Calculated properties

crystal  case  method  remark  result
short-circuited NbN(111)/wz-Zn0.67Mg0.33O(0001)/NbN(111) heterostructure with each electrode terminated by its Nb plane  8 cation planes thick, ordered alloy with zigzag chains of the rarer cation, rock-salt NbN strained to fit the film, single domain, at the interface that the polarization points toward  r²SCAN+rVV10  not checked against measurements; an interface reacted; the film reconstructed here  distance from the film's outermost cations to the electrode's first plane 2.38 Å; buckling of the electrode's first plane 0.36 Å; Bader charge of the nearer half of the electrode 6.99 e/nm²; mean Bader charge of the film's outermost O -1.41 e; greatest height of the film's O beyond its outermost cations 1.47 Å
short-circuited ZrN(111)/wz-GaN(0001)/ZrN(111) heterostructure with each electrode terminated by its N plane  8 cation planes thick, rock-salt ZrN strained to fit the film, abrupt single-domain model, at the interface that the polarization points away from  r²SCAN+rVV10  not checked against measurements  distance from the film's outermost cations to the electrode's first plane 2.14 Å; buckling of the electrode's first plane 0.00 Å; Bader charge of the nearer half of the electrode -1.11 e/nm²; mean Bader charge of the film's outermost N -1.09 e; greatest height of the film's N beyond its outermost cations 0.64 Å
short-circuited Pt/PbTiO3/Pt heterostructure (tetragonal P4mm film, all layers (001)-oriented)  17 cation planes thick, ending in PbO, fcc Pt strained to fit the film, abrupt single-domain model, with La in place of all the outermost cations at its top interface, polarized toward the top interface, at the interface that the polarization points away from  r²SCAN+rVV10  not checked against measurements  distance from the film's outermost cations to the electrode's first plane 2.56 Å; buckling of the electrode's first plane 0.33 Å; Bader charge of the nearer half of the electrode 0.52 e/nm²; mean Bader charge of the film's outermost O -1.11 e; greatest height of the film's O beyond its outermost cations 0.34 Å
a shorted capacitor of tetragonal (P4mm) PbTiO3 (001) between SrO-ended SrRuO3(001) electrodes  21 cation planes thick, ending in TiO2, cubic perovskite SrRuO3 strained to fit the film, abrupt single-domain model, at the interface that the polarization points away from  r²SCAN+rVV10  not checked against measurements  distance from the film's outermost cations to the electrode's first plane 2.04 Å; buckling of the electrode's first plane 0.21 Å; Bader charge of the nearer half of the electrode 2.26 e/nm²; mean Bader charge of the film's outermost O -1.29 e; greatest height of the film's O beyond its outermost cations 0.21 Å
a shorted capacitor of polar (Pca21) Hf0.5Zr0.5O2 (001) between Mo-ended MoN(0001) electrodes  8 cation planes thick, ordered alloy, NiAs-type MoN strained to fit the film, abrupt single-domain model, polarization counted from cubic fluorite, at the interface that the polarization points away from  r²SCAN+rVV10  not checked against measurements; the electrode is strained by up to 8.1%  distance from the film's outermost cations to the electrode's first plane 2.91 Å; buckling of the electrode's first plane 0.05 Å; Bader charge of the nearer half of the electrode 3.35 e/nm²; mean Bader charge of the film's outermost O -1.26 e; greatest height of the film's O beyond its outermost cations 1.36 Å
short-circuited Pt/KNbO3/Pt heterostructure (tetragonal P4mm film, all layers (001)-oriented)  17 cation planes thick, ending in NbO2, fcc Pt strained to fit the film, abrupt single-domain model, at the interface that the polarization points toward  r²SCAN+rVV10  not checked against measurements  distance from the film's outermost cations to the electrode's first plane 2.07 Å; buckling of the electrode's first plane 0.00 Å; Bader charge of the nearer half of the electrode -1.06 e/nm²; mean Bader charge of the film's outermost O -1.13 e; greatest height of the film's O beyond its outermost cations -0.15 Å
NiAl(110)/Pca2_1-ZrO2(001)/NiAl(110) heterostructure under short-circuit boundary conditions  8 cation planes thick, CsCl-type NiAl strained to fit the film, abrupt single-domain model, polarization counted from cubic fluorite, at the interface that the polarization points away from  r²SCAN+rVV10  not checked against measurements; the electrode is strained by up to 7.8%; an electrode reconstructed  distance from the film's outermost cations to the electrode's first plane 3.51 Å; buckling of the electrode's first plane 1.50 Å; Bader charge of the nearer half of the electrode 5.62 e/nm²; mean Bader charge of the film's outermost O -1.47 e; greatest height of the film's O beyond its outermost cations 1.37 Å
wurtzite-phase Zn0.67Mg0.33O(0001) layer between two iridium (111) contacts held at the same potential  8 cation planes thick, ordered alloy with zigzag chains of the rarer cation, fcc Ir strained to fit the film, abrupt single-domain model, at the interface that the polarization points toward  r²SCAN+rVV10  not checked against measurements  distance from the film's outermost cations to the electrode's first plane 2.43 Å; buckling of the electrode's first plane 0.08 Å; Bader charge of the nearer half of the electrode -2.58 e/nm²; mean Bader charge of the film's outermost O -1.39 e; greatest height of the film's O beyond its outermost cations -0.69 Å
short-circuited Pt/BaTiO3/Pt heterostructure (tetragonal P4mm film, all layers (001)-oriented)  17 cation planes thick, ending in TiO2, at -1% biaxial strain, fcc Pt strained to fit the film, abrupt single-domain model, at the interface that the polarization points toward  r²SCAN+rVV10  not checked against measurements  distance from the film's outermost cations to the electrode's first plane 2.01 Å; buckling of the electrode's first plane 0.00 Å; Bader charge of the nearer half of the electrode -0.49 e/nm²; mean Bader charge of the film's outermost O -1.16 e; greatest height of the film's O beyond its outermost cations -0.15 Å
short-circuited CoSi2(111)/wz-Al0.75Y0.25N(0001)/CoSi2(111) heterostructure with each electrode terminated by its Si plane  8 cation planes thick, ordered alloy with zigzag chains of the rarer cation, fluorite-type CoSi2 strained to fit the film, abrupt single-domain model, at the interface that the polarization points toward  r²SCAN+rVV10  not checked against measurements; an electrode reconstructed  distance from the film's outermost cations to the electrode's first plane 2.32 Å; buckling of the electrode's first plane 0.11 Å; Bader charge of the nearer half of the electrode -4.75 e/nm²; mean Bader charge of the film's outermost N -2.27 e; greatest height of the film's N beyond its outermost cations -0.35 Å
Hf0.5Zr0.5O2(001) thin-film capacitor (polar Pca2_1 phase) with TaN(001) electrodes at zero bias (short circuit)  8 cation planes thick, ordered alloy, rock-salt TaN strained to fit the film, abrupt single-domain model, polarization counted from cubic fluorite, at the interface that the polarization points away from  r²SCAN+rVV10  not checked against measurements; the electrode is strained by up to 6.9%; the film reconstructed here  distance from the film's outermost cations to the electrode's first plane 2.72 Å; buckling of the electrode's first plane 0.40 Å; Bader charge of the nearer half of the electrode 2.05 e/nm²; mean Bader charge of the film's outermost O -1.33 e; greatest height of the film's O beyond its outermost cations 0.89 Å
short-circuited HfN(111)/wz-Al0.67Sc0.33N(0001)/HfN(111) heterostructure with each electrode terminated by its N plane  8 cation planes thick, ordered alloy with zigzag chains of the rarer cation, rock-salt HfN strained to fit the film, abrupt single-domain model, at the interface that the polarization points toward  r²SCAN+rVV10  not checked against measurements; an electrode reconstructed  distance from the film's outermost cations to the electrode's first plane 1.99 Å; buckling of the electrode's first plane 0.03 Å; Bader charge of the nearer half of the electrode -4.84 e/nm²; mean Bader charge of the film's outermost N -2.22 e; greatest height of the film's N beyond its outermost cations -0.45 Å
wurtzite-phase GaN(0001) layer between two iridium (111) contacts held at the same potential  8 cation planes thick, fcc Ir strained to fit the film, abrupt single-domain model, at the interface that the polarization points toward  r²SCAN+rVV10  not checked against measurements; the film reconstructed here  distance from the film's outermost cations to the electrode's first plane 2.38 Å; buckling of the electrode's first plane 0.06 Å; Bader charge of the nearer half of the electrode -2.84 e/nm²; mean Bader charge of the film's outermost N -1.55 e; greatest height of the film's N beyond its outermost cations -0.70 Å
a shorted capacitor of polar (Pca21) Hf0.5Zr0.5O2 (001) between Zr-ended ZrN(111) electrodes  8 cation planes thick, ordered alloy, rock-salt ZrN strained to fit the film, abrupt single-domain model, polarization counted from cubic fluorite, at the interface that the polarization points away from  r²SCAN+rVV10  not checked against measurements; the electrode is strained by up to 6.7%  distance from the film's outermost cations to the electrode's first plane 2.92 Å; buckling of the electrode's first plane 0.19 Å; Bader charge of the nearer half of the electrode 5.95 e/nm²; mean Bader charge of the film's outermost O -1.40 e; greatest height of the film's O beyond its outermost cations 1.59 Å
a shorted capacitor of wurtzite AlN (0001) between Pt(111) electrodes  8 cation planes thick, fcc Pt strained to fit the film, abrupt single-domain model, at the interface that the polarization points toward  r²SCAN+rVV10  not checked against measurements; an electrode reconstructed  distance from the film's outermost cations to the electrode's first plane 2.37 Å; buckling of the electrode's first plane 0.09 Å; Bader charge of the nearer half of the electrode -6.86 e/nm²; mean Bader charge of the film's outermost N -2.36 e; greatest height of the film's N beyond its outermost cations -0.60 Å
wurtzite-phase Al0.67Sc0.33N(0001) layer between two gold (111) contacts held at the same potential  8 cation planes thick, ordered alloy with zigzag chains of the rarer cation, fcc Au strained to fit the film, abrupt single-domain model, at the interface that the polarization points toward  r²SCAN+rVV10  not checked against measurements; an electrode reconstructed  distance from the film's outermost cations to the electrode's first plane 2.54 Å; buckling of the electrode's first plane 0.17 Å; Bader charge of the nearer half of the electrode -4.65 e/nm²; mean Bader charge of the film's outermost N -2.22 e; greatest height of the film's N beyond its outermost cations -0.48 Å